Computed values

Ni3N2 (R-3c) by vdW-DF-cx -> electronic density of states near the Fermi level (within about 0.2 eV) 1.126 states/eV per atom
Li-Au-Al compound LiAu2Al (No. 225), lattice fixed to that of ZrAu2Al by DFT-r2SCAN -> electronic density of states near the Fermi level (within about 0.2 eV) 0.285 states/eV per atom, avg. Fermi velocity v_F 12.12 10⁵ m/s
KZrCl3 (P63/mmc) by r2SCAN+SOC (remark: doubtful) -> electronic density of states near the Fermi level (within about 0.2 eV) 0.396 states/eV per atom
NbNi2 (Fd-3m) by MN15-L -> electronic density of states near the Fermi level (within about 0.2 eV) 1.712 states/eV per atom
Ni-Ta-Al compound Ni2TaAl (No. 123) by DFT-r2SCAN -> electronic density of states near the Fermi level (within about 0.2 eV) 0.647 states/eV per atom, avg. Fermi velocity v_F 4.696 10⁵ m/s, G_H 83.93 GPa, E_VRH 220.9 GPa, elastic constant C11 263.5 GPa, elastic constant C12 174.2 GPa
Ta-Cu compound TaCu (No. 123) by HLE17 -> electronic density of states near the Fermi level (within about 0.2 eV) 0.985 states/eV per atom, avg. Fermi velocity v_F 4.601 10⁵ m/s
magnesium yttrium nickel silicide (MgY2Ni4Si3) (No. 115), ε_biax = +1% in the (110) plane by rMGGAC (remark: doubtful: the run may have ended in a false, metastable or unconverged electronic or spin state) -> electronic density of states near the Fermi level (within about 0.2 eV) 0.601 states/eV per atom
Pt-Cu-Zn compound Pt2CuZn (No. 139) by TM -> electronic density of states near the Fermi level (within about 0.2 eV) 0.352 states/eV per atom, avg. Fermi velocity v_F 7.995 10⁵ m/s
Ga2GeN (No. 194) by DFT-PBEsol -> electronic density of states near the Fermi level (within about 0.2 eV) 0.350 states/eV per atom
NTe (No. 63) by r2SCAN+rVV10 -> electronic density of states near the Fermi level (within about 0.2 eV) 0.225 states/eV per atom, avg. Fermi velocity v_F 7.935 10⁵ m/s
Ir-Ni compound IrNi5 (No. 189), pressure: 4 GPa by v2-sregTM -> electronic density of states near the Fermi level (within about 0.2 eV) 1.376 states/eV per atom, spin polarization near the Fermi level -59.59 %, maximum site-projected spin moment 0.749 Bohr magnetons
silver thallium selenide (Ag2TlSe2) (No. 139), lattice fixed to that of Cu2TlSe2 by AM05 -> electronic density of states near the Fermi level (within about 0.2 eV) 0.547 states/eV per atom
AgPd2Zn (P4/mmm), started as P4/mmm by DFT-PBEsol -> electronic density of states near the Fermi level (within about 0.2 eV) 0.246 states/eV per atom, energy relative to the Fm-3m phase -51.90 meV atom⁻¹, Hill-averaged Poisson ratio 0.356, longitudinal wave speed c_L in a polycrystal 4.550 km s⁻¹, polycrystalline transverse sound velocity 2.151 km s⁻¹, Debye temperature (elastic) 294.7 K
Ce-Ag-Au-Ga compound CeAgAuGa2 (No. 129) by DFT-PBEsol -> electronic density of states near the Fermi level (within about 0.2 eV) 2.038 states/eV per atom, spin polarization near the Fermi level 63.20 %, maximum site-projected spin moment 0.667 Bohr magnetons
Fr-Bi compound Fr3Bi (No. 194) by mBEEF -> electronic density of states near the Fermi level (within about 0.2 eV) 0.578 states/eV per atom
La2YO2 (I4/mmm), +1.2% uniaxial strain along [100] by DFT-r2SCAN -> electronic density of states near the Fermi level (within about 0.2 eV) 1.037 states/eV per atom, E_strain 0.991 meV atom⁻¹, σ (uniaxial, tension positive) 0.876 GPa
platinum selenide (Pt3Se2) (No. 155) by DFT-r2SCAN -> electronic density of states near the Fermi level (within about 0.2 eV) 0.368 states/eV per atom, G_H 24.28 GPa, E_VRH 68.64 GPa, elastic constant C11 185.9 GPa, elastic constant C12 123.0 GPa, elastic constant C13 87.74 GPa
Hf2In2C (R-3m) by DFT-HSE06 -> electronic density of states near the Fermi level (within about 0.2 eV) 0.285 states/eV per atom
vanadium nickel aluminum boride (V2NiAl2B2) (No. 65), ε_biax = -3% in the (001) plane by rMS-RPBEl -> electronic density of states near the Fermi level (within about 0.2 eV) 0.581 states/eV per atom
iron iridium nickel germanide (Fe4IrNiGe2) (No. 115) by DFT-r2SCAN (remark: doubtful: it relaxed to a cell whose proportions differ from the given one's by over 8%) -> electronic density of states near the Fermi level (within about 0.2 eV) 0.389 states/eV per atom, spin polarization near the Fermi level 2.76 %, maximum site-projected spin moment 2.979 Bohr magnetons
zirconium silver fluoride (ZrAgF6) (No. 225) by DFT-r2SCAN -> electronic density of states near the Fermi level (within about 0.2 eV) 0.738 states/eV per atom
palladium silicide (PdSi2) (No. 225) by HSE03 -> electronic density of states near the Fermi level (within about 0.2 eV) 0.258 states/eV per atom, avg. Fermi velocity v_F 9.145 10⁵ m/s
ordered In0.5Ga0.5As0.5Sb0.5 (No. 47) by vdW-DF3-opt2 -> electronic density of states near the Fermi level (within about 0.2 eV) 0.494 states/eV per atom, avg. Fermi velocity v_F 7.301 10⁵ m/s
NiBiNO (P4/nmm), at 12 GPa by DFT (LDA) -> electronic density of states near the Fermi level (within about 0.2 eV) 0.256 states/eV per atom